Simulation summary

According to HSE06, Ca₅Ge₃O₁₁ (space group P1̄) has a calculated least direct gap of 5.19 eV and a calculated band gap with spin-orbit coupling of 5.19 eV. At the HSE06+D3 level, AlSe (space group R-3m) shows a net magnetic moment of 0.0 μB per atom.